First-principles data

Within r²SCAN, scandium indium aluminum oxide (ScIn2AlO6) (space group C2/m) is found to have an atomic volume of 11.1 Å3/atom.